According to vdW-DF2, the (110) surface of TiTaNbRu3 in P4mm (8.6 Å film) has a work function of 4.39 eV.

At the SevenNet-l3i5 (machine-learned potential) level, the (11-20) trigonal Rb₂RhF₆ surface in P-3m1, no. 164 (t_film = 8.8 Å) shows a surface energy of 0.29 J/m².

According to SevenNet-0 (machine-learned potential), monoclinic Ca₂PdAu in P2₁/m, no. 11 has a volume of 25.0 Å³ per atom.

According to BEEF-vdW, the Cd_In defect in orthorhombic Pd₈In₂Bi in Cmmm, no. 65 (1 of 6 replaced) (remark: doubtful: it includes the strain energy of another functional's geometry) has a substitution energy of 0.71 eV.

According to DFT (r2SCAN), the V_Ti⁰ defect in tetragonal TiIn₃ in I4/mmm, no. 139 (36-atom supercell) has a mean outward shift of the defect site's first shell of neighbours of -0.031 Å and a largest shift of a host atom of 0.126 Å.

At the DFT (r2SCAN) level, the (11-20) rhombohedral Hf₂ZrTiN₄ surface in R-3m, no. 166 (t_film = 4.7 Å) shows a surface energy of 3.00 J/m².

According to MACE-MPA-0 (machine-learned potential), ZrPd2Cu in Pmmn has a volume of 16.0 Å³ per atom.

At the DFT (r2SCAN) level, MnPdCo3Ni3 in Pm shows a density of states within about 0.4 eV of the Fermi level of 0.829 states/eV per atom, a spin polarisation near the Fermi level of -66.05 %, a largest spin moment on one atom of 3.668 μB and an energy of mixing from MnPdNi6 and MnPdCo6 in the P-6m2 structure of -10.67 meV/atom.

According to MACE-MPA-0 (machine-learned potential), orthorhombic Cs₄AuBr₃ in Cmmm, no. 65 has a volume of 49.0 Å³ per atom.

According to SCAN, the Nb_Hf defect in tetragonal Hf₂Si (dihafnium silicide) in I4/mcm, no. 140 (doped with 25% niobium) has a density of states within about 0.4 eV of the Fermi level of 0.432 states/eV per atom.

At the DFT (PBEsol) level, the (001) monoclinic Ba₄PoI₄ surface in C2/m, no. 12 (t_film = 10.4 Å) shows a work function of 2.55 eV.

According to hybrid DFT (HSE06), the Ag_Ru defect (site 1 of 3) in trigonal Ru₃Rh₂Co₇ in P3m1, no. 156 (doped with 11.1% silver) has a density of states within about 0.4 eV of the Fermi level of 0.417 states/eV per atom, a spin polarisation near the Fermi level of -0.68 %, a net spin moment of the cell of 52.92 μB and a largest spin moment on one atom of 2.370 μB.